Computed values

wurtzite aluminum nitride, vacancy–B complex (Va_Al–B_Al), charge -1, spin 1, about C1 symmetry, nucleus: Al with 4 N at 1.87 to 1.93 Å, 3.02 Å from the atom with the most spin / DD-PBE0 on HSE06 geometries (remark: the isotropic part lacks core polarization) / isotropic ²⁷Al hyperfine coupling a -14.5 MHz / axial ²⁷Al hyperfine coupling b (A∥ = a + 2b) 0.49 MHz
alpha-aluminum oxide, Zn–Ge complex (Zn_Al–Ge_Al), charge -1, spin 1/2, about C3 symmetry, nucleus: Al with 6 O at 1.83 to 2.00 Å, 3.46 Å from the atom with the most spin, mean of 3 alike / DFT-HSE06 (remark: this charge is never the stable one; the isotropic part lacks core polarization) / isotropic ²⁷Al hyperfine coupling a 7.11 MHz / axial ²⁷Al hyperfine coupling b (A∥ = a + 2b) 0.61 MHz